Calculated properties

Formula & Symmetry & Method & m$_{spin}$(Ta) [μ_B] \\
\hline
monoclinic TaCl$_3$ & C2/m & r²SCAN & 0.00 \\